r2SCAN, of the electrons alone, at long wavelengths run on TlSrPS4 (space group P21/m) finished: birefringence magnitude = 0.204, refractive index = 2.168
r2SCAN, of the electrons alone, at long wavelengths run on triclinic AlNaO4Si (space group P1) finished: birefringence magnitude = 0.024, refractive index = 1.500; vs lab value: AlNaO4Si (nepheline, P63): size of the birefringence = 0.005 (single crystal, at 589 nm), refractive index = 1.537 (at 589 nm)
r2SCAN, of the electrons alone, at long wavelengths run on monoclinic B3O6Tb (space group C2/c) finished: birefringence magnitude = 0.084, refractive index = 1.777
r2SCAN, of the electrons alone, at long wavelengths run on monoclinic BeO6P2 (space group C2/m) finished: birefringence magnitude = 0.031, refractive index = 1.424
r2SCAN, of the electrons alone run on rhombohedral CsPt2Se3 (space group R-3m) finished: birefringence magnitude = 1.142, refractive index = 2.896
r2SCAN, of the electrons alone, at long wavelengths run on orthorhombic IO2Ta (space group Cmcm) finished: birefringence magnitude = 0.203, refractive index = 2.483
r2SCAN, of the electrons alone, at long wavelengths run on monoclinic LiSSe6SiY3 (space group P21) finished: birefringence magnitude = 0.041, refractive index = 2.720
r2SCAN, of the electrons alone run on monoclinic FITl (space group C2/m) finished: birefringence magnitude = 0.484, refractive index = 2.090
HSE06, of the electrons alone, at long wavelengths run on orthorhombic GeO4S (space group Pnma) finished: birefringence magnitude = 0.137, refractive index = 1.621
r2SCAN, of the electrons alone, at long wavelengths run on rhombohedral Cl3NaTl (space group R3) finished: birefringence magnitude = 0.002, refractive index = 1.810
r2SCAN, of the electrons alone, at long wavelengths run on tetragonal FO2Ta (space group P4/mmm) finished: birefringence magnitude = 0.592, refractive index = 2.043
r2SCAN, of the electrons alone, at long wavelengths run on LuMoN3 (space group Pna21) finished: birefringence magnitude = 0.217, refractive index = 3.489
r2SCAN, of the electrons alone, at long wavelengths run on monoclinic AlNaS2 (space group C2/c) finished: birefringence magnitude = 0.048, refractive index = 1.974
r2SCAN, of the electrons alone, at long wavelengths run on rhombohedral As2GeTe4 (space group R-3m) finished: birefringence magnitude = 1.893, refractive index = 8.140
r2SCAN, of the electrons alone, at long wavelengths run on rhombohedral GeLiSbTe3 (space group R3m) finished: birefringence magnitude = 1.896, refractive index = 4.610
HSE06, of the electrons alone, at long wavelengths run on tetragonal ClFK (space group I4/mmm) finished: birefringence magnitude = 0.300, refractive index = 1.503
r2SCAN, of the electrons alone, at long wavelengths run on tetragonal Hg2Te4Ti (space group I-4) finished: birefringence magnitude = 0.209, refractive index = 3.651
r2SCAN, of the electrons alone, at long wavelengths run on NaPb2Br5 (space group I4/mcm) finished: birefringence magnitude = 0.223, refractive index = 2.191
r2SCAN, of the electrons alone, at long wavelengths run on monoclinic BiPbSe4Y (space group P2/m) finished: birefringence magnitude = 0.105, refractive index = 3.738
r2SCAN, of the electrons alone, at long wavelengths run on rhombohedral INaO6Sr2 (space group R-3) finished: birefringence magnitude = 0.004, refractive index = 1.788
HSE06, of the electrons alone, at long wavelengths run on orthorhombic NaO6ScTi2 (space group Pmn21) finished: birefringence magnitude = 0.102, refractive index = 2.268
HSE06, of the electrons alone, at long wavelengths run on monoclinic NOP (space group Cc) finished: birefringence magnitude = 0.170, refractive index = 1.706
r2SCAN, of the electrons alone, at long wavelengths run on Ta3O7F (space group P2/c) finished: birefringence magnitude = 0.381, refractive index = 2.240
r2SCAN, of the electrons alone, at long wavelengths run on GaAlAs2 (space group R3m) finished: birefringence magnitude = 0.030, refractive index = 3.111